With hybrid DFT (HSE06), we obtain for Mn replacing Ga (Mn_Ga) in AlGaSb2 (space group P-4m2) (chemically ordered alloy) a shortest Mn–Sb bond length, q = 0 of 2.69 angstrom, a magnitude of the Mn displacement from its lattice site for defect charge 0 of 0.01 angstrom, a shortest Mn–Sb bond length, q = -1 of 2.70 angstrom and a magnitude of the Mn displacement from its lattice site for defect charge -1 of 0.01 angstrom.